Calculated properties

Calculations on an orthorhombic (Pca2_1) HfO₂(001) ferroelectric capacitor with W(110) electrodes at zero bias (8 cation planes thick, bcc W strained to fit the film, abrupt single-domain model, polarization counted from cubic fluorite, with 1/2 H added for each outermost cation at its top interface, polarized toward the top interface) with LDA on r2SCAN+rVV10 geometries (remark: not checked against measurements) yield a top-contact Schottky barrier for electrons minus that of the stoichiometric contact of -0.14 eV.
With rev-vdW-DF2//r2SCAN+rVV10, we obtain for the reaction HI(g) → I(surface) + 1/2 H2(g) on I adsorbed on clean Ru(10-10), coverage 1.1 nm⁻² (0.92 nm² slab cell) (remark: r2SCAN+rVV10 missed its lab check; r2SCAN+rVV10's magnetism here may be an artefact) an average ΔE of reaction over the coverage range from zero to the present coverage of -2.40 eV.
Calculations on Na on Ni's site in Ni2Si in Pnma (the lowest of the inequivalent sites) with optB86b-vdW on r2SCAN geometries (remark: not checked against measurements) yield a dissolution energy of Na with elemental bulk Na and Ni as reference states of 2.55 eV.
Calculations on gaseous Mo(NtBu)(OH) (name: (tert-butylimido)(hydroxo)molybdenum) with CCSD(T)//ωB97X-D3(BJ) (remark: not checked against measurements) yield a vertical ionization potential of 7.57 eV, an adiabatic ionization energy of 7.07 eV, an electron affinity at the fixed neutral geometry of 0.84 eV, an adiabatic electron affinity EA_ad of 0.93 eV and an anion vertical detachment energy of 0.91 eV.
Calculations on the aqueous cleavage of the Si-O bond of Si(NHSiH3)(OSiH3)(OH)-OSiH3 (a cluster model of silicon oxynitride) by HF (3 further explicit waters, etchant at 1 mol/L, associative path) with ωB97M-V/C-PCM//B3LYP-D4 (remark: this method missed its lab check) yield a G(reactant complex) − G(separated reactants) at 25 °C of 22.0 kJ mol⁻¹.
With TASK, we obtain for a germanium vacancy (V_Ge) near the interface of SiO₂ with (001)-oriented Si₀.₇₅Ge₀.₂₅ biaxially strained to match silicon (4.7 Å into Si₀.₇₅Ge₀.₂₅ from interface 2, local environment 1 Ge + 3 Si) (remark: one site in one model; a nearby site is lower; a lower state of another sort isn't counted; the same calculation in HSE06 missed its lab check) an effective U for charge state +1 of 0.36 eV.
With DFT-PBEsol, we obtain for interstitial N at the coincidence interface of Si-terminated CoSi2(111) with N-terminated wurtzite AlN(000-1) (one solute per 1.10 nm² of interface, lattice-matched at 9:13 surface cells with a 13.9° twist, mismatch strain of 0.7% and 0.7% taken up by AlN) (remark: not checked against measurements; an idealized interface, with no sites tried inside the AlN) a segregation energy from its most stable form, which pushes one Co off its site into an interstice, in bulk CoSi2 (negative if bound) (most stable site) of -2.05 eV.
With HSE06 ΔSCF on r2SCAN+rVV10 geometries, we obtain for a C atom (in a molecule with no bond to the surface; bonded to 2 H, N and C; one of 8 alike) of intact adsorbed Hf(NEt2)4 on NH₂- and NH-covered beta-phase Si₃N₄(0001) (6.0 and 6.0 per nm², respectively) (adsorption density 0.67 nm⁻²) (remark: its lab check passed, but had no case like this) a C 1s core ionization energy (relative to the vacuum level of the surface with no adsorbate, calibrated using one experimental peak) of 289.74 eV.
With r2SCAN on r2SCAN+rVV10 geometries, we obtain for a surface Ir atom (bonded to H and 9 Ir; 1.2 Å below the adsorbate-free surface's top heavy atom; one of 3 alike) beside intact adsorbed Al(NMe2)3 on O-covered Ir(111) (0.25 ML, fcc sites, 2×2) (adsorption density 0.98 nm⁻²) a ground-state q_Bader(Ir) of -0.04 e and a Bader charge on core-ionised Ir, counting the hole's positive charge of -0.20 e.
With optB88-vdW//rev-vdW-DF2, we obtain for SiHN(C(CH₃)(NCH₃))(CH₃) adsorbate on the Ni/Si-terminated NiSi (010) facet (Miller indices for b < a < c) (remark: the same calculation in rev-vdW-DF2 missed its lab check) an E_form using CH₄, NH₃, SiH₄ and H₂ gases as references of 1.90 eV.
With HSE06 on r2SCAN geometries, we obtain for an O atom (bonded to 3 Ga; 2.89 Å from the defect) at an O vacancy holding two H (charge +2; as one H on metal and a hydroxyl; the missing O was bonded to 1 In and 2 Ga; nearest metals Ga at 1.8 Å, Ga at 1.9 Å, In at 2.3 Å, Ga at 3.1 Å and Ga at 3.3 Å) in amorphous indium-gallium oxide (1:5 In:Ga) (remark: such values missed their lab check; a learned potential made the glass) an oxygen-17 quadrupolar coupling C_Q of 5.81 MHz.
With DFT (r2SCAN), we obtain for an O atom (of a hydroxyl; neighbours In at 2.11 Å (which has 5 O), In at 2.46 Å (6 O), In at 2.51 Å (5 O); H at 0.977 Å; 0.98 Å from the defect) at interstitial H (charge -1; as a hydroxyl; nearest metals In at 2.6 Å, Ga at 2.8 Å, In at 2.9 Å, Ga at 3.0 Å and In at 3.1 Å) in amorphous 2:3:1 indium-gallium-zinc oxide (remark: not checked against measurements; a learned potential made the glass; metals trap two of the electrons, and in HSE06 such forms are almost never as stable as charge +1; includes a lasting rearrangement of the glass; without the cell's charged background, about 0.2 eV higher per unit of positive charge; with the core hole its sign may differ) an initial-state O 1s core-level binding energy shift relative to the O average in the defect-free film of 0.78 eV and an O 1s binding energy shift in the initial-state approximation, relative to the same atom without the defect of 0.89 eV.